We ran r2SCAN on a F_O center in HfZrO4 (HZO) (Pc) (polar orthorhombic phase, Hf and Zr in alternate (001) planes, charge +1, on the O site with 2 Hf at 2.04 to 2.13 Å and 1 Zr at 2.17 Å, atom: Zr with 6 O at 2.03 to 2.25 Å and 1 F at 2.32 Å, 2.3 Å from the defect) and found that its ground-state Bader charge of Zr is 2.67 e and its Zr Bader charge variation ΔQ with respect to the perfect lattice is 0.00 e.
When the gas-phase reaction Al(N(CH3)2)F2 → Al(CH3N)F2 + CH3 is calculated with a collision-limit estimate on CCSD(T)//PBE0-D3(BJ) with Lindemann falloff (remark: not checked against measurements), the decadic logarithm of the maximum rate coefficient in s⁻¹ at 300 °C in 100 Pa of N2 is -14.2.
We ran PBEsol on wurtzite GaN with 16.7% Lu on the cation sublattice ((0001) film, +2% biaxial strain, one Ga40Lu8N48 SQS) (remark: not checked against measurements) and found that its basal-plane static dielectric constant at fixed strain is 11.24 and its static relative permittivity εr along c at constant strain is 13.23.
When a Ga atom (neighbours O at 1.81, 1.85, 1.89 and 1.90 Å; nearest metal Zn at 3.04 Å; 3.02 Å from the defect) at interstitial H (charge +1; as a hydroxyl; nearest metals Zn at 2.3 Å, Ga at 2.5 Å, In at 2.7 Å, Zn at 2.8 Å and Ga at 3.0 Å) in a-In–Ga–Zn–O with cation ratio In:Ga:Zn = 1:2:1 is calculated with LAK ΔSCF on r²SCAN geometries (remark: not checked against measurements; a learned potential made the glass; includes a lasting rearrangement of the glass; without the cell's charged background, about 0.2 eV higher per unit of positive charge), the Ga 2p XPS binding energy shift vs. the mean over Ga atoms in the defect-free film is -0.23 eV.
When an interstitial O2 molecule in amorphous Ga-Zn oxide (Ga:Zn = 1:5) (at a site beside a void where it rests at charge 0 as a triplet O2 molecule, with O bonded to Zn at 2.44 Å, and O bonded to Zn at 2.40 Å) is calculated with HSE06 (remark: a learned potential made the glass; not checked against measurements, and a related check on crystals missed; one site in one model), the (−2/0) thermodynamic transition level below the conduction band edge is 1.00 eV, the (−1/0) thermodynamic transition level below the conduction band edge is 1.05 eV and the (−2/−1) thermodynamic transition level below the conduction band edge is 0.94 eV.
When an O atom (bonded to 3 In and 1 Zn at 2.00 to 2.24 Å) in a-In–Ga–Zn–O with cation ratio In:Ga:Zn = 3:1:2 (quenched, defect-free, sample ID 1) is calculated with r2SCAN (remark: such values missed their lab check; a learned potential made the glass), the oxygen-17 quadrupolar coupling C_Q is 1.70 MHz and the ηQ is 0.74.
When the etch step (*Ge)SiF3 + *Ge-F → *Ge + *Ge + SiF4(g) (SiF4 leaving, with a neighbour's F; once the site has reacted with 2 F2; Ge in place of two of the site's Si neighbours) on dimer-reconstructed Si(100)-(2×1) surface with each dimer atom capped by one F (periodic surface cell, 1.18 nm² in area) is calculated with transition-state theory on RPBE//r²SCAN+rVV10 (remark: r2SCAN+rVV10 missed its lab check on barriers), the log10 of the barrier-crossing rate constant in s⁻¹ at 25 °C is 5.8, the log10 of the barrier-crossing rate constant in s⁻¹ at 250 °C is 8.8 and the log10 of the barrier-crossing rate constant in s⁻¹ at 600 °C is 10.5.
We ran ωB97M-V//ωB97X-D3(BJ) on gaseous MoO(OtBu) (name: (tert-butoxo)oxomolybdenum) (remark: not checked against measurements) and found that its EA_adiab is 1.06 eV.
When fcc Cu(110) with one adsorbed H atom per cell (108 Å² surface cell) is calculated with PBEsol + Boltzmann transport (remark: the same calculation in r2SCAN missed its lab check), the fraction of drift momentum lost in surface scattering, 1 - p (0 if specular) is 0.245, the current-direction-averaged slope of film resistivity versus inverse thickness per surface, thick-film limit is 3.21 μΩ cm nm, the dρ/d(1/t) per surface in the thick-film limit, J ∥ [1-10] is 2.65 μΩ cm nm, the dρ/d(1/t) per surface in the thick-film limit, J ∥ [001] is 3.77 μΩ cm nm, the diffuse electron scattering cross section per defect is 14.4 Å² and the defect contribution to resistivity times film thickness, relative to the clean surface and normalized to 1 defect/nm² is 1.89 μΩ cm nm.
When a N_As center in GaAs (gallium arsenide) (zero net charge) is calculated with PBEsol, the d(N–Ga) for the 4 closest Ga atoms is 2.08 Å and the longitudinal force constant ΦL(N–Ga) for the 4 Ga atoms nearest to N is 3.9 eV/Å².
We ran r²SCAN + Boltzmann transport with a constant mean free path on Os (P63/mmc) (r2SCAN structure) (remark: not checked against measurements) and found that its transverse ordinary magnetoresistance Δρ/ρ0 (three-axis mean, B × mean free path = 100 T·nm) is 0.30 %, its transverse ordinary magnetoresistance Δρ/ρ0 (three-axis mean, B × mean free path = 1000 T·nm) is 12 %, its three-axis-averaged longitudinal orbital magnetoresistance at Bλ = 100 T·nm is 0.075 % and its three-axis-averaged longitudinal orbital magnetoresistance at Bλ = 1000 T·nm is 2.5 %.
When a polar o-phase (Pca21) HfO2(001) capacitor with SrO-terminated SrVO3(001) top and bottom electrodes shorted together (8 cation planes thick, cubic perovskite SrVO3 strained to fit the film, abrupt single-domain model, polarization counted from cubic fluorite) is calculated with r²SCAN+rVV10 (remark: the same calculation in HSE06 missed its lab check; the electrode is strained by up to 7.2%; sensitive to spin), the EC − EF at the interface that the polarisation points away from is 2.04 eV, the electron barrier height for polarization directed toward the interface is 2.55 eV, the φBp at the interface where P points from the electrode into the film is 2.99 eV and the p-type SBH (polarization into the interface) is 2.48 eV.
When cation-anion co-doped m-ZrO2 (P21/c), La on 6.25% of cation sites, H on 3.12% of anion sites (stress-free, Zr30La2O62H2 SQS supercell, one configuration) is calculated with r²SCAN+rVV10, the mean strain-clamped static permittivity, electronic plus ionic is 20.5, the lowest eigenvalue of the clamped static dielectric tensor is 16.9, the second-largest principal static permittivity at constant strain is 21.5 and the largest principal static relative permittivity ε^S is 23.0.
When Li impurity in TaC (tantalum carbide) (Fm-3m) (chemical potentials bounded by the elemental phases or spontaneous vacancy formation, competing compounds not considered) is calculated with optB86b-vdW on r²SCAN geometries (remark: the same calculation in r2SCAN missed its lab check; may not be converged with the cell's size; this route is in doubt), the activation energy for Ta-vacancy-mediated diffusion at equilibrium under Ta-rich conditions, referenced to the most stable site is 8.01 eV and the C-rich equilibrium activation enthalpy of diffusion via V_Ta, with its most stable site as the zero of energy is 7.41 eV.
When a freestanding GaN thin film with (10-10) orientation and 5 cation layers derived from the wurtzite structure (P63mc) (clean surface) is calculated with r²SCAN+rVV10 (remark: not checked against measurements), the cation interlayer distance d_1,2, counted from the surface and averaged over the two sides of the slab is 2.682 Å and the cation interlayer distance d_2,3, counted from the surface and averaged over the two sides of the slab is 2.742 Å.
When the gas-phase dissociative electron attachment e⁻ + TeMe(CF3) → Te(CF3) + CH3⁻ is calculated with PBE0-D3(BJ)//ωB97X-D3(BJ) (remark: not checked against measurements), the thermochemical threshold at 0 K is 2.40 eV.
When Ni/Mo(110) surface alloy with 0.25 ML Ni in the top layer is calculated with RPBE (remark: the added element's arrangement is assumed), the workfunction is 4.25 eV.
When the reaction O-H* + O-AlMe2* → (O)2AlMe* + CH4 (later ligand exchange; following O-H* + AlMe3 → O-AlMe2* + CH4; the grafted Al is bonded to one O and one OH of the surface) on amorphous InGaZnO4 with 6.9 OH per nm² (1.16 nm² cell) is calculated with rev-vdW-DF2//r²SCAN+rVV10 (remark: not checked against measurements; one patch of a glass that a learned potential made), the reaction energy ΔEr to the isolated products is -0.61 eV, the energy change of reaction up to the adsorbed products is -0.73 eV and the desorption energy of the gas-phase product is 0.12 eV.
We ran optB88-vdW//rev-vdW-DF2 on SiH3Cl surface species on a NbSi2(10-12) slab with silicon termination (remark: the same calculation in rev-vdW-DF2 missed its lab check on binding energies; some starts fell apart, so it may be short-lived) and found that its adsorption free energy in the harmonic approximation at 200 °C and 10 Pa is 0.37 eV, its adsorption free energy in the harmonic approximation at 300 °C and 10 Pa is 0.62 eV and its adsorption free energy in the harmonic approximation at 400 °C and 10 Pa is 0.87 eV.
When a slab model of the antipolar orthorhombic Pbca ZrO2 (010) surface (free-standing, 6 cation layers) (indexed in a 10.1 × 5.3 × 5.1 Å basis, double-sided H2O adsorption, 2 per side per 51 Å² cell) is calculated with r²SCAN+rVV10 (remark: not checked against measurements; sensitive to the arrangement of H), the size of the vacuum-level shift from one face to the other is 0.00 eV and the ionisation energy change ΔIE from the bare film (bulk band-edge reference, two-face average) is -1.71 eV.
When single Pt atom on freestanding graphene with a H-terminated four-atom hole (one C and its three neighbours), one H on each of 6 rim atoms is calculated with rev-vdW-DF2 on r²SCAN+rVV10 geometries (remark: the same calculation in r2SCAN+rVV10 missed its lab check), the binding energy at the global-minimum site with respect to the free atom, positive if bound is 3.50 eV and the energy at the global minimum site vs. adatom on the pristine sheet is -1.64 eV.
When a C atom (bonded to 3 H and C; C-C 1.53 Å) of intact adsorbed SiMe3(NEt2) on Ru(0001), with a quarter layer of O in hcp hollows (2×2) (coverage 0.99 per nm²) is calculated with RPBE ΔSCF on r²SCAN+rVV10 geometries (remark: not checked against measurements), the core-level C 1s binding-energy shift (relative to C bonded to 3 H and C in gaseous SiMe3(NEt2), after adding the adsorbate-free surface's work function) is -0.92 eV.
When wurtzite-type AlN with calcium substituted on 33.3% and tantalum on 16.7% of the cation sites (fully relaxed, single Al24Ca16Ta8N48 SQS, single domain) is calculated with LDA (remark: not checked against measurements), the C11 is 192 GPa, the C12 is 122 GPa, the C13 is 92 GPa, the C33 is 94 GPa and the C44 is 71 GPa.
When one impact of a neutral 35 eV Ar atom on uncovered W(110) substrate (incident along the normal, on a line that passes 0.87 Å from W at the top and 0.84 Å from W 2.1 Å below the top, slab at 0 K, at the moment of the greatest force on the projectile) is calculated with r²SCAN+rVV10 on r²SCAN geometries (remark: not checked against measurements; one trajectory, not a mean), the relative potential energy (reference: substrate at rest, projectile far from the surface) is 21.81 eV.